First-principles data

* Ba6SbP3 (space group P21/m): r2SCAN+rVV10 magnetic moment per atom 0.00 μB/atom